First-principles data

Formula; Space group; System; Theory; Remark; Formation enthalpy [eV/atom]
ZrVSiGe; No. 25; -; DFT (PBEsol); -; -0.4
lanthanum indium tin silicide (La₄InSnSi₄); No. 83; -; DFT (PBE); -; -0.7
tin silicide (Sn₃Si₅); No. 6; -; DFT (PBEsol); -; 0.1
In₅GaN₄As₂; No. 157; -; DFT (PBE); doubtful: it includes the strain energy of another functional's geometry; 0.2
ZnN4H8Br2; C2/m; -; r2SCAN meta-GGA; -; -0.4
Zn3S2Se; Cm; -; DFT (PBE); -; -0.8
InB₆P₂Sb₅; No. 160; -; DFT-LDA; -; 0.2
In2Ga2Se3Te; P3m1; -; MACE-MPA-0+D3(BJ) (machine-learned potential); -; -0.5
zinc cadmium sulfide (ZnCd₃S₄); No. 38; Imm2-type ordering; PET-MAD-S 1.6 (machine-learned potential); -; -0.9
Ru-Co-Ni compound Ru₃CoNi₄; No. 10; -; DFT (PBEsol); -; 0.2
tantalum tungsten telluride (TaWTe₈); No. 89; -; DFT-LDA; -; -0.1
tin zirconium nitride (SnZr₅N₈); No. 216; -; DFT (PBEsol); doubtful: it includes the strain energy of another functional's geometry; -1.4